[r2SCAN with HSE06 band edges] Rb2In2(Te4O10)(TeO3)2 (P-1), In on Rb's site (remark: further charges may be stable): ε(2+/+) − Ev = 1.63 eV, Ec − ε(2+/+) = 2.68 eV, ε(+/0) − Ev = 1.74 eV, Ec − ε(+/0) = 2.57 eV
[HSE06 hybrid DFT] ScAlCO (#186), missing Al atom (remark: further charges may be stable): ε(3+/+) − Ev = 1.06 eV, Ec − ε(3+/+) = 1.12 eV, ε(+/2-) − Ev = 1.15 eV, Ec − ε(+/2-) = 1.03 eV, ε(2-/3-) − Ev = 1.46 eV, Ec − ε(2-/3-) = 0.72 eV
[r2SCAN with HSE06 band edges] BaB₂Se₆ (#64), Br-on-Se substitution, 8f (0, 0.1, 0.36) (remark: further charges may be stable): ε(+/-) − Ev = 1.08 eV, Ec − ε(+/-) = 1.63 eV
[PBE0] monoclinic Ga₂O₃, Zn-on-Ga substitution adjacent to a C-on-O substitution (remark: the host may rearrange around C_O–Zn_Ga(+5); C_O–Zn_Ga(+5) may not be converged): ε(5+/3+) − Ev = 2.13 eV
[HSE06 hybrid DFT] Ca2V2O7 (C2/m), Li on Ca's site: ε(0/-) − Ev = 0.98 eV, Ec − ε(0/-) = 3.80 eV
[HSE06 hybrid DFT] C20H14O2 (P-1), S on O's site: ε(+/0) − Ev = 0.29 eV, Ec − ε(+/0) = 3.29 eV
[HSE06 hybrid DFT] tetragonal YNbO₄ (#88), Nb self-interstitial: ε(5+/3+) − Ev = 2.83 eV, Ec − ε(5+/3+) = 2.62 eV, ε(3+/2+) − Ev = 3.15 eV, Ec − ε(3+/2+) = 2.30 eV, ε(2+/+) − Ev = 3.33 eV, Ec − ε(2+/+) = 2.13 eV
[r2SCAN+rVV10 with HSE06 band edges] SrCaSe₂ (#129), Li-on-Ca substitution (remark: further charges may be stable): ε(0/-) − Ev = 0.49 eV, Ec − ε(0/-) = 2.51 eV
[DD-RSH-CAM] AgZn₂AlS₄ (#121), Ni-on-Zn substitution: ε(0/-) − Ev = 3.74 eV, Ec − ε(0/-) = 0.06 eV
[r2SCAN with HSE06 band edges] Y₂Mo₃O₁₂ (#32), F-on-O substitution, Wyck. 4c, x/a = 0.18, y/b = 0.37, z/c = 0.64: ε(+/0) − Ev = 4.16 eV, Ec − ε(+/0) = 0.87 eV
[r2SCAN with HSE06 band edges] Cu3P4S3Br3 (Pnma), Br vacancy, site 8d at 0.2 0.05 0.84: ε(+/-) − Ev = 1.86 eV, Ec − ε(+/-) = 0.85 eV
[r2SCAN with HSE06 band edges] BaAl₄O₇ (#31), Tm-on-Ba substitution (remark: further charges may be stable; 4f levels left out): ε(+/0) − Ev = 5.16 eV, Ec − ε(+/0) = 0.90 eV
[r2SCAN+rVV10 with HSE06 band edges] MgHgSn₂P₄ (#82), Li-on-Hg substitution: ε(0/-) − Ev = 0.03 eV, Ec − ε(0/-) = 1.32 eV
[r2SCAN with HSE06 band edges] BiMg2O2(PO4) (Pnma), Sn on Bi's site: ε(+/0) − Ev = 1.69 eV, Ec − ε(+/0) = 3.40 eV, ε(0/-) − Ev = 2.48 eV, Ec − ε(0/-) = 2.60 eV
[r2SCAN+rVV10 with HSE06 band edges] ZrS₂ (#166), F-on-S substitution, Wyck. 6c, x/a = 0, y/b = 0, z/c = 0.21: ε(+/0) − Ev = 1.62 eV, Ec − ε(+/0) = 0.02 eV
[r2SCAN with HSE06 band edges] Ca₃Ti₂O₇ (#36), Cl-on-O substitution, 8b position, fractional coordinates 0.2, 0.19, 0.52: ε(+/0) − Ev = 4.06 eV, Ec − ε(+/0) = 0.00 eV
[HSE06 hybrid DFT] SrGeTeO6 (P312), interstitial H: ε(+/-) − Ev = 4.08 eV, Ec − ε(+/-) = 1.04 eV
[HSE06 hybrid DFT] Ba₂ZrS₄ (#139), missing Zr atom (remark: The perfect crystal gains by a distortion that a defect or a carrier set off in another calculation, so it is probably unstable at 0 K, and these numbers are for the undistorted form): ε(2+/0) − Ev = 1.15 eV, Ec − ε(2+/0) = 0.20 eV
[r2SCAN+rVV10 with HSE06 band edges] Ba3In2P4 (C2/c), Ba vacancy, site 4e at 0 0.1 0.25: ε(4+/2+) − Ev = 0.16 eV, Ec − ε(4+/2+) = 1.66 eV, ε(2+/0) − Ev = 0.28 eV, Ec − ε(2+/0) = 1.54 eV, ε(0/2-) − Ev = 0.39 eV, Ec − ε(0/2-) = 1.43 eV
[r2SCAN with HSE06 band edges] devitrite (Na₂Ca₃Si₆O₁₆), antisite Na on the Ca sublattice, Wyckoff site 2i, x = 0.47, y = 0.62, z = 0.62 (remark: further charges may be stable): ε(0/-) − Ev = 1.81 eV, Ec − ε(0/-) = 4.28 eV
[r2SCAN with HSE06 band edges] Al₂Se₃ (#9), Ti-on-Al substitution, Wyckoff position 4a (0, 0.07, 0): ε(+/0) − Ev = 0.78 eV, Ec − ε(+/0) = 2.11 eV, ε(0/-) − Ev = 2.17 eV, Ec − ε(0/-) = 0.72 eV
[HSE06 hybrid DFT] zinc-blende BAs, Be-on-B substitution adjacent to a Be-on-B substitution: ε(0/-) − Ev = 0.14 eV, Ec − ε(0/-) = 1.69 eV, ε(-/2-) − Ev = 0.45 eV, Ec − ε(-/2-) = 1.38 eV
[HSE06 hybrid DFT] m-HfO₂, Sn-on-Hf substitution adjacent to a Ba-on-Hf substitution (remark: the host may rearrange around Ba_Hf–Sn_Hf(+1); a lower state of Ba_Hf–Sn_Hf(+1) may be missing; the host may rearrange around Ba_Hf–Sn_Hf(0)): ε(+/0) − Ev = 0.69 eV, Ec − ε(+/0) = 5.00 eV
[r2SCAN with HSE06 band edges] Cs₂ZrF₆ (#164), missing F atom: ε(+/0) − Ev = 7.13 eV, Ec − ε(+/0) = 2.09 eV, ε(0/-) − Ev = 8.62 eV, Ec − ε(0/-) = 0.60 eV
[DD-RSH-CAM] ScInS₃ (#36), Sn-on-In substitution: ε(+/-) − Ev = 2.06 eV, Ec − ε(+/-) = 1.15 eV
[HSE06 hybrid DFT] LiAsSe2 (Cc), As on Li's site (remark: further charges may be stable): ε(2+/+) − Ev = 1.20 eV, Ec − ε(2+/+) = 0.09 eV, ε(+/0) − Ev = 1.26 eV, Ec − ε(+/0) = 0.02 eV
[r2SCAN meta-GGA] α-Al₂O₃ (#167), Cl-on-O substitution adjacent to a C-on-Al substitution (remark: C_Al–Cl_O(-2) can rearrange into a lower defect; C_Al–Cl_O(-2) has rearranged away from the named sites; C_Al–Cl_O can rearrange into a lower defect): ε(0/2-) − Ev = 4.55 eV
[PBE0] wurtzite AlN (P63mc), Y on Al's site next to Zr on Al's site: ε(+/0) − Ev = 4.73 eV, ε(0/-) − Ev = 5.34 eV
[HSE06 hybrid DFT] MgCd2ZnSe4 (I-4), Cd vacancy, site 2c at 0 0.5 0.25 (remark: further charges may be stable): ε(2+/0) − Ev = 0.61 eV, Ec − ε(2+/0) = 1.62 eV, ε(0/2-) − Ev = 0.96 eV, Ec − ε(0/2-) = 1.27 eV
[r2SCAN with HSE06 band edges] Rb₂PbO₃ (#62), Cr-on-Pb substitution (remark: further charges may be stable): ε(+/0) − Ev = 2.12 eV, Ec − ε(+/0) = 0.62 eV
[r2SCAN with HSE06 band edges] Sr₆Sc₂Al₄O₁₅ (#5), N-on-O substitution, Wyck. 4c, x/a = 0.24, y/b = 0.3, z/c = 0.23: ε(+/0) − Ev = 1.39 eV, Ec − ε(+/0) = 4.39 eV, ε(0/-) − Ev = 2.42 eV, Ec − ε(0/-) = 3.36 eV
[r2SCAN+rVV10 with HSE06 band edges] Mg₂HgCdSe₄ (#121), missing Hg atom: ε(-/2-) − Ev = 1.21 eV, Ec − ε(-/2-) = 0.77 eV